Computed values

HSE run on Bi substitutional at the Mo site of freestanding single-layer 2H-MoSe2 (remark: such sites, shapes and spins missed their lab check) finished: net Bader charge of Bi in the -1 charge state = 1.16 e, μ_spin, net, at charge -2 = 1 Bohr magnetons
r2SCAN+rVV10 run on clean GaP(110), reaction Bi (adatom) + P (top layer) → Bi (top layer) + P (adatom) (incorporation of an adatom), 1.25 nm² cell finished: q_Bader(Bi adatom) = 0.20 e, net Bader charge of the top-layer Bi atom = -0.04 e